N on O's site near the interface of amorphous HfO2 on amorphous InGaZn4O7, 1.7 Å into the amorphous HfO2 from interface 2, at a site bonded to 3 Hf by HISS (remark: one site in one model; a metastable level in HSE06; includes a wider rearrangement of the stack; not converged with the cell's size; the same calculation in HSE06 missed its lab check) → transition level above valence band of amorphous InGaZn4O7 (+5/+4) 2.65 eV
one Co atom in Ru(10-11) (substitutional site, top surface layer) by rev-vdW-DF2 → height of Co above the clean surface's top atoms -0.09 Å, displacement of Co from the lattice site 0.09 Å, distance from Co to the nearest Ru 2.47 Å, Bader charge of Co 0.08 e, change in the slab's magnetic moment 1.0 μB, largest displacement of a host atom 0.04 Å
Ti(CH2)(CH3)Cp2 adsorbed on Si/Ti-terminated Ti5Si3(0001) by optB88-vdW//rev-vdW-DF2 (remark: the same calculation in rev-vdW-DF2 missed its lab check; a bond is so stretched that an adsorbate may be little more than its pieces; the program warned about an electronic state; an adsorbate's ring lies on the surface, and has nearly left its metal) → formation energy (against Ti(s), CH4(g) and H2(g)) 9.13 eV
F at the Σ17(410)[001] STGB in fcc Cu, solute coverage of one atom per 0.79 nm² by DFT (PBEsol) (remark: only its sign in r2SCAN was checked against measurements) → Rice-Wang change in the work of separation per solute atom (negative if embrittling) (solute left where the cleavage finds it) -1.42 eV
α-cristobalite SiO2(101) with 4.9 single silanols per nm², band of the O-H stretch of hydrogen-bonded OH bonded to Si (one mode per cell) at the reacting site before the step O-MoCl3(OH)* + H2O → O-MoCl2(OH)2* + HCl (earlier: MoCl5 binds at O-H and loses Cl as HCl, then H2O replaces the grafted group's Cl with OH, releasing HCl), 1.6 nm² cell by r²SCAN+rVV10 (remark: not checked against measurements) → infrared intensity (per cell, field normal to the surface) 120 km/mol
InP in F-43m, ordered alloy formed by replacing 1 out of every 8 In atoms with Si, electrically neutral F-43m cell of In7SiP8, shear loading along [11-2] on (111), fully relaxed apart from the imposed shear by r2SCAN meta-GGA → strain normal to the plane (at 21% shear strain) 0.1 %, strain normal to the plane (at 24.5% shear strain) -0.2 %, strain normal to the plane (at 28% shear strain) -0.6 %, strain normal to the plane (at 31.5% shear strain) -1.1 %, strain normal to the plane (at 35% shear strain) -1.7 %, strain normal to the plane (at 37.1% shear strain) -2.0 %
In-Ga-O in the amorphous phase (In:Ga at. ratio 1:5), In atom (neighbours O at 2.07, 2.15, 2.17 and 2.28 Å; H at 1.80 Å; nearest metal Ga at 2.95 Å; 1.8 Å from the defect) at an O vacancy holding one H (charge 0; as H on metal; the missing O was bonded to 1 In and 2 Ga; nearest metals Ga at 1.7 Å, In at 1.9 Å, Ga at 2.3 Å, Ga at 3.3 Å and In at 3.4 Å) by HSE06 on r²SCAN geometries (remark: not checked against measurements; a learned potential made the glass; this method's Ga and In couplings were 30 to 70% too small in two measured radicals; the isotropic part lacks core polarization; this form is never the stable one in HSE06) → isotropic ¹¹⁵In hyperfine coupling -349 MHz, principal ¹¹⁵In hyperfine value (smallest in size) -271 MHz, principal ¹¹⁵In hyperfine value (middle in size) -385 MHz, principal ¹¹⁵In hyperfine value (largest in size) -393 MHz
CaF2 in Fm-3m, complex formed by a native F interstitial and a H interstitial defect, charge 0, C3v symmetry, local vibrational mode: the 2nd highest of 4, a bend or wag of H across its bond to F, 2-fold degenerate by r2SCAN meta-GGA → isotope shift of the harmonic wavenumber (D in place of the defect's H) -329.1 cm-1, harmonic H/D wavenumber ratio (D in place of the defect's H) 1.396
RuAl(110)/FE-Hf0.5Zr0.5O2(001) (Pca2_1)/RuAl(110) junction at zero bias (short circuit), 8 cation planes thick, ordered alloy, CsCl-type RuAl strained to fit the film, abrupt single-domain model, polarization counted from cubic fluorite, with 1/2 O removed and 1/2 N added for each outermost cation at its top interface, polarized away from the top interface by PBEsol on r²SCAN+rVV10 geometries (remark: not checked against measurements) → shift of the top interface's electron barrier from the stoichiometric interface's 0.02 eV
gas-phase ligand exchange Cu(dmap)2 + BCl3 → Cu(dmap)Cl + BCl2OCH(CH2N(CH3)2)(CH3), dmap: 1-dimethylamino-2-propoxide by r²SCAN-D4//ωB97X-D3(BJ) (remark: not checked against measurements) → reaction enthalpy at 298 K -120.1 kJ/mol
a free-standing (111) film of 6 cation layers cut from polar orthorhombic (Pca21) Hf0.5Zr0.5O2, polar axis c, Hf and Zr in alternate planes, with 1 × (OH⁻ added on the positive face and H⁺ added on the negative face), doped with 1 Ti for Hf per 45 Å² cell, dopants in the outermost cation layer at the polarization's negative face by r²SCAN+rVV10 (remark: this method missed its lab check) → segregation energy from the film's middle (negative if favorable) -0.303 eV per Ti
Ge-Si bond oxidation in an aqueous medium with ClO⁻ as the oxidant (SiGe represented by a GeH(OH)2-SiH3 cluster), explicit solvation by 3 extra waters, 1 molar etchant, oxidation in more than one elementary step by LC-ωPBE-D3(BJ)/SMD//B3LYP-D4 (remark: this method missed its lab check) → Gibbs energy of the reactant complex relative to the separated reactants (25 °C) 23.9 kJ/mol, Gibbs energy of the first transition state relative to the separated reactants (Si-O forms, 25 °C) 44.4 kJ/mol, Gibbs energy of the intermediate relative to the separated reactants (with the bond whole, 25 °C) 34.9 kJ/mol, Gibbs energy of the second transition state relative to the separated reactants (Ge-O forms, Ge-Si breaks and O-Cl breaks, 25 °C) 76.2 kJ/mol, Gibbs energy of the product complex relative to the separated reactants (25 °C) -413.0 kJ/mol
one-electron reduction of aqueous [WO2F2(H2O)2] to [WOF2(OH)2]⁻ and H2O by r²SCAN-D4/SMD//B3LYP-D4 with no outer waters and a literature proton hydration energy (remark: the same calculation in ωB97M-V/SMD missed its lab check; the method's mean absolute error on like measurements is 0.26 V) → standard reduction potential vs SHE -0.81 V
thermal ALD of HfSi on Si-terminated HfSi(210) (axes b < c < a) from HfCp2Cl2, then Si2Cl6, then H2, doses: 10 Pa for 2 s then 100 Pa for 10 s then 100 Pa for 10 s, with 5 s purges by a mean-field microkinetic model on r²SCAN+rVV10//rev-vdW-DF2 (worse than guessing on published processes) (remark: this model missed its lab check; the model has no sink for the precursor's carbon, so any that stays limits growth; some by-products' volatility is assumed; no growth of HfSi, with solid SiC favoured; that may be false, as this functional puts deposition too far uphill; the amount may depend on the film's assumed reach) → net Hf growth per cycle (300 °C) 0.00 atoms/nm², net Si growth per cycle (300 °C) 0.00 atoms/nm²
RuSi in Pm-3m, Ti on Ru's site, rich limits set by the pure elements or spontaneous vacancies, ignoring other compounds by PBEsol on r²SCAN geometries (remark: not checked against measurements) → solution energy (Ru-rich, Ti from bulk Ti) 0.72 eV, solution energy (Si-rich, Ti from bulk Ti) -0.20 eV
Nb4N3 in I4/mmm, vanadium diffusion via vacancies, substitutional on the Nb site, paired with V_Nb by RPBE on r²SCAN geometries (remark: not checked against measurements; activation energies built on it missed their lab check) → migration barrier (within the (001) plane) 3.03 eV, upper bound on the migration barrier (in all three dimensions) 3.80 eV, top of the highest hop in which the guest moves (above the lowest guest-vacancy pair) 2.69 eV
anatase-phase TiO2 with 1 Lu substituted for Ti and 1 H inserted interstitially in a cell of 16 formula units, min-energy config. found, stress = 0, SG Pm by r²SCAN+rVV10 (remark: not checked against measurements) → shortest lattice constant 3.793 Å, middle lattice constant 3.796 Å, longest lattice constant 9.661 Å, volume per formula unit 34.77 Å³, largest displacement from an ideal site 0.51 Å
In-Zn-O in the amorphous phase (In:Zn at. ratio 5:1), In atom (bonded to 6 O; 3.77 Å from the defect) (the higher in coupling of 2 such) at an O vacancy holding two H (charge 0; as two H on metals; the missing O was bonded to 2 In and 1 Zn; nearest metals Zn at 2.0 Å, In at 2.2 Å, In at 2.5 Å, Zn at 2.7 Å and In at 3.5 Å) by r2SCAN meta-GGA (remark: such values missed their lab check, which had only other elements; a learned potential made the glass; includes a lasting rearrangement of the glass) → quadrupole coupling C_Q of ¹¹⁵In 268 MHz, field-gradient asymmetry η 0.56
interstitial H near the interfaces of the Hf0.5Zr0.5O2/SiO2/Si(001) structure, 3.1 Å into the amorphous Hf0.5Zr0.5O2 from interface 2, the first interface of SiO2 with Hf0.5Zr0.5O2, bonded to 1 O at charge +1, bonded to 2 Hf + 1 Zr at charge -1 by TASK (remark: one site in one model; one charge is only metastable; the H stays a proton, with its electrons on the stack's own atoms; the same calculation in HSE06 missed its lab check) → transition level above valence band of Si (0/-1) -0.58 eV
fluorinated m-HfO2 (001) with bridging F at 7.6 per nm², recoil ejection of Hf from the surface, kick along the outward normal to the Hf atom, which has 4 Hf-O and 2 Hf-F bonds to the surface and lies 1.13 Å below the highest atom, 1.06 nm² cell at 0 K, one trajectory after a recoil of 17.35 eV, the departing fragment being the kicked atoms with any ligands that hung on them, less any that have broken away by r²SCAN molecular dynamics (remark: may be off, as the trajectory didn't conserve energy well) → force pulling the departing fragment back (at 138.08 fs) 2.36 eV/Å, force pulling the departing fragment back (at 181.38 fs) -1.24 eV/Å, force pulling the departing fragment back (at 225.27 fs) 0.60 eV/Å, force pulling the departing fragment back (at 278.78 fs) 0.19 eV/Å, force pulling the departing fragment back (at 330.17 fs) -3.34 eV/Å, force pulling the departing fragment back (at 371.67 fs) -0.70 eV/Å
intermediate of the gas-phase ligand exchange Cu(hfac)(cod) + AlH3 → CuH(cod) + AlH2(hfac), singlet, with both the old and the new bonds; cod: 1,5-cyclooctadiene, hfac: hexafluoroacetylacetonate by ωB97X-D3(BJ) → entropy at 298 K and 1 bar relative to the separated reactants -155.1 J/(mol K), Cu-Al distance (additional bond between the two reactants) 2.67 Å, Cu-Al Mayer bond order (additional bond between the two reactants) 0.29, total Hirshfeld charge on the first reactant's atoms 0.24 e
TaCl on Al-terminated Al3Ta(110) with 17.2 preadsorbed Al atoms per nm², 1.4 nm² surface supercell by r²SCAN+rVV10//rev-vdW-DF2 (remark: the same calculation in rev-vdW-DF2 missed its lab check on clean surfaces; the surface itself rearranges) → formation energy (against Ta(s), HCl(g) and H2(g)) -0.52 eV, change in adsorption energy from the clean surface (positive if weaker) -0.24 eV
GeH(GeH3)(OH)-GeH3 + HF + H3O⁺ in water, Ge-Ge bond cleavage (cluster model of germanium), 3 additional explicit water molecules, 1 M preassociated etchant, associative pathway by r²SCAN-D4/SMD//B3LYP-D4 (remark: this method missed its lab check; the change with temperature is unreliable; ωB97M-V's barriers for Ge and SiGe are far above those from measured etch rates) → log10 of the Eyring rate per bond in s⁻¹ (80 °C, 1 mol/L of preassociated etchant) -9.8
In-Zn-O in the amorphous phase (In:Zn at. ratio 1:3), O atom (neighbours Zn at 1.88 Å (which has 3 O), Zn at 1.92 Å (4 O), Zn at 1.98 Å (4 O); 3.53 Å from the defect) at an O vacancy holding one H (charge 0; as H on metal; the missing O was bonded to 1 In and 3 Zn; nearest metals Zn at 1.6 Å, In at 2.1 Å, Zn at 2.1 Å, Zn at 2.1 Å and Zn at 3.1 Å) by HSE06 on r²SCAN geometries (remark: a learned potential made the glass; it may ionize in a larger cell; this form is never the stable one in HSE06) → net s spin on the atom (in its PAW sphere) 0.004 electrons, net p spin on the atom (in its PAW sphere) 0.047 electrons